- bare Cu(111), reaction Hf(MeCp)2Me2 → Hf(MeCp)2Me* + Me* (Hf(MeCp)2Me2 = dimethylbis(methylcyclopentadienyl)hafnium) at a full inhibitor layer of butanethiol (bound by BuSH → C4H9S* + ½ H2; 6.1 per nm²), 1.48 nm² cell, gas at 10 Pa: transition-state theory on r2SCAN+rVV10 (remark: not checked against measurements; a higher saddle may lie on the way; a product has no bond to the surface, and might desorb; a surface atom is drawn up, over an unknown barrier; from a constrained structure, not a true saddle; the product can fall back, so it assumes a further step that takes 1 s; the top may be a constrained point on the way into the layer; with estimated vibrations) log10 of the net rate per site in s⁻¹ at 150 °C, ignoring competing reactions -43.2, log10 of the net rate per site in s⁻¹ at 250 °C, ignoring competing reactions -35.9, log10 of the net rate per site in s⁻¹ at 350 °C, ignoring competing reactions -32.3
- H-terminated Si0.5Ge0.5(100)-(2×1) (one H per dimer atom), reaction Si-H* + Hf(NEtMe)4 → Si-Hf(NEtMe)3* + HNEtMe (Hf(NEtMe)4 = tetrakis(ethylmethylamido)hafnium), 1.22 nm² slab cell, gas phase at 10 Pa: transition-state theory on optB88-vdW//r2SCAN+rVV10 (remark: r2SCAN+rVV10 missed its lab check on sticking probabilities; crowded by its periodic images; one random arrangement of the alloy; with estimated vibrations) log10 of the net rate per site in s⁻¹ at 150 °C, ignoring competing reactions 1.1, log10 of the net rate per site in s⁻¹ at 250 °C, ignoring competing reactions 0.0, log10 of the net rate per site in s⁻¹ at 350 °C, ignoring competing reactions -0.7, log10 of the net rate per site in s⁻¹ at 450 °C, ignoring competing reactions -1.1
- bare TiN(100), RuO4 adsorbed on a full inhibitor layer of 1-octanethiol (bound by OctSH → C8H17S* + ½ H2; 5.6 per nm²), less one molecule per cell,, 1.78 nm² cell, gas at 10 Pa: transition-state theory on optB88-vdW//r2SCAN+rVV10 (remark: not checked against measurements; the reference layer relaxed to a lower form; with estimated vibrations) log₁₀ of the equilibrium fractional surface coverage of the undissociated molecule at 250 °C, reactions excluded 0.0
- Si(100)-(2×1), with one H on each dimer atom, carrying the product of Mo(cht)(CO)3 → Mo(cht)(CO)2* + CO, reaction Mo(cht)(CO)2* + H2 → MoH(CO)2(cht·H)* (and then MoC9H10O2 leaves to the gas), 1.18 nm² slab cell, gas phase at 10 Pa: transition-state theory on HSE06-D3(BJ)//r2SCAN+rVV10 (remark: not checked against measurements; an upper limit; with estimated vibrations) log10 of the net rate per site in s⁻¹ at 150 °C, ignoring competing reactions -11.1, log10 of the net rate per site in s⁻¹ at 250 °C, ignoring competing reactions -8.3, log10 of the net rate per site in s⁻¹ at 350 °C, ignoring competing reactions -6.3, log10 of the net rate per site in s⁻¹ at 450 °C, ignoring competing reactions -4.9